Simulation summary

Compound  Space group  System  measured  Theory  Remark  Result
CaAlLaGa  F-43m, #216  -  -  HSE  -  computed band gap 0.00 eV
Sc2NbAlC  P4/mmm, #123  at the lattice parameters of Sc2ZrAlC  -  HSE12s  -  computed band gap 0.00 eV
Ti2InC  P6_3/mmc, #194  -  a = 3.13, c = 14.06 Å (MAX phase), density 6.2 g/cm³ (theoretical density from lattice parameters)  r²SCAN  -  lattice constant a 3.131 Å; lattice constant c 14.14 Å; density 6.156 g/cm³; mean distance to the nearest neighbour 2.347 Å; shortest distance from Ti to its first shell of neighbours 2.122 Å; longest distance from Ti to its first shell of neighbours 2.122 Å
Ca2Mg2Au4AlGa  C222  -3% biaxial strain in the (010) plane  -  SCAN  -  computed band gap 0.00 eV
cobalt mononitride (CoN)  F-43m, #216  -  -  GGA-PBEsol  -  density of states within about 0.2 eV of the Fermi level 0.709 states/eV per atom; mean Fermi velocity 5.041 10⁵ m/s
Ni3ZnC  Pm-3m, #221  (001) biaxial strain, ε = -0.8%  -  GGA-PBEsol  without LO-TO splitting  highest zone-center phonon frequency 669 cm-1
HfCuGaAl  Pmmm  -  -  GGA-PBEsol  without LO-TO splitting  highest zone-center phonon frequency 329 cm-1
CsCu2Cl2I  P2_1/m, #11  -  -  vdW-DF-cx  -  formation energy -1.13 eV/atom